Computed values

| Compound | System | Functional | Remark | ΔE_des of the etch product [eV] |
|---|---|---|---|---|
| CoCl2(10-14) slab with one more CoCl2 unit | reaction Co(Me2amd)2* → Co(Me2amd)2(g) (Me2amd = N,N'-dimethylacetamidinate) at the added Co atom (originally bonded to 4 Cl), periodic surface cell, 1.49 nm² in area | rev-vdW-DF2//r2SCAN+rVV10 | not checked against measurements; another spin state is close in energy; its electronic state is in doubt | 2.55 |
| fluorinated wurtzite ZnO(10-10) with 11.9 F/nm² | reaction Zn(NH2)2* → Zn vacancy + Zn(NH2)2(g) at a top Zn atom (originally bonded to 4 F and 1 O), periodic surface cell, 1.34 nm² in area | HSE06-D3(BJ)//r2SCAN+rVV10 | not checked against measurements; the surface is metastable, as it has a lower form | 3.42 |
| a-HfO2 surface, no adsorbates | reaction Hf(CH3COO)4* + 4 H* (on O) → Hf vacancy holding 4 H + Hf(CH3COO)4(g) at a top Hf atom (originally bonded to 5 O), periodic surface cell, 1.19 nm² in area | r2SCAN+rVV10 | not checked against measurements; a state may be metastable; crowded by its periodic images; one patch of a glass that a learned potential made | 3.56 |
| amorphous HfOF2 | reaction Hf(hfac)4* → Hf vacancy + Hf(hfac)4(g) at a top Hf atom (originally bonded to 6 F), periodic surface cell, 1.39 nm² in area | RPBE//r2SCAN+rVV10 | not checked against measurements; a state may be metastable; crowded by its periodic images; one site of one small amorphous model | -2.62 |
| (010) surface of YF3 | reaction Y(Me2amd)2* + F* → Y vacancy + YF(Me2amd)2(g) (Me2amd = N,N'-dimethylacetamidinate) at a top Y atom (originally bonded to 8 F), periodic surface cell, 1.66 nm² in area | ωB97M-V//r2SCAN+rVV10 | not checked against measurements; a state may be metastable | 5.71 |
| (11-20) facet of α-AlF3 | reaction AlCl2* + F* → Al vacancy + AlFCl2(g) at a top Al atom (originally bonded to 5 F), periodic surface cell, 1.39 nm² in area | r2SCAN+rVV10 | not checked against measurements; a state may be metastable | 3.66 |
| amorphous Al2O3 with 7.2×10¹⁴ F atoms/cm² | reaction AlH3* → Al vacancy + AlH3(g) at a top Al atom (originally bonded to 2 O and 2 F), periodic surface cell, 1.11 nm² in area | rev-vdW-DF2//r2SCAN+rVV10 | not checked against measurements; a state may be metastable; one patch of a glass that a learned potential made; the surface is metastable, as it has a lower form | 1.73 |
| (110) surface of CuI | reaction Cu(CO)* + I* → Cu vacancy + CuI(CO)(g) at a top Cu atom (originally bonded to 3 I), periodic surface cell, 1.52 nm² in area | HSE06-D3(BJ)//r2SCAN+rVV10 | not checked against measurements; includes a rearrangement of the surface; the vacancy's form may be peculiar to r2SCAN+rVV10 | 3.50 |
| amorphous AlOF | reaction Al(acac)2* + F* → Al vacancy + AlF(acac)2(g) at a top Al atom (originally bonded to 4 F and 2 O), rebuilt surface structure, A_cell = 1.39 nm² | RPBE//r2SCAN+rVV10 | not checked against measurements; a state may be metastable; one site of one small amorphous model | 0.82 |
| HfF4(100) slab with one more HfF4 unit | reaction Hf(hfac)3* + F* → HfF(hfac)3(g) at the added Hf atom (originally bonded to 6 F), periodic surface cell, 1.52 nm² in area | rev-vdW-DF2//r2SCAN+rVV10 | not checked against measurements; a state may be metastable; crowded by its periodic images | 1.41 |
| amorphous HfF4 | reaction HfI2* + 2 F* → Hf vacancy + HfF2I2(g) at a top Hf atom (originally bonded to 6 F), periodic surface cell, 1.39 nm² in area | RPBE//r2SCAN+rVV10 | not checked against measurements; one site of one small amorphous model | 0.08 |
| pristine β-Ga2O3(010) | reaction Ga(CH3COO)3* + 3 H* (on O) → Ga vacancy holding 3 H + Ga(CH3COO)3(g) at a top Ga atom (originally bonded to 3 O), periodic surface cell, 1.37 nm² in area | RPBE//r2SCAN+rVV10 | not checked against measurements; a state may be metastable; the surface is metastable, as it has a lower form | 2.07 |
| amorphous GaF3 | reaction GaCl2* + F* → Ga vacancy + GaFCl2(g) at a top Ga atom (originally bonded to 5 F), 1.39 nm² cell | rev-vdW-DF2//r2SCAN+rVV10 | not checked against measurements; a state may be metastable; one site of one small amorphous model | 2.19 |
| Ru(0001) with an adatom | reaction Ru(CO)3* → Ru(CO)3(g) at the added Ru atom (originally bonded to 3 Ru), periodic surface cell, 1.57 nm² in area | RPBE//r2SCAN+rVV10 | not checked against measurements; a state may be metastable; its electronic state is in doubt | 2.41 |
| clean monoclinic HfO2(-111) surface | reaction Hf(hfac)4* + 4 H* (on O) → Hf vacancy holding 4 H + Hf(hfac)4(g) at a top Hf atom (originally bonded to 6 O), periodic surface cell, 1.31 nm² in area | r2SCAN+rVV10 | not checked against measurements; a state may be metastable; crowded by its periodic images | 3.81 |
| adsorbate-free In2O3(111) (bixbyite) | reaction InCl3(DME)* + 3 H* (on O) → In vacancy holding 3 H + InCl3(DME)(g) (DME = 1,2-dimethoxyethane) at a top In atom (originally bonded to 5 O), periodic surface cell, 1.78 nm² in area | HSE06-D3(BJ)//r2SCAN+rVV10 | not checked against measurements; a state may be metastable; the last uptake includes an O atom's return to its site | 3.13 |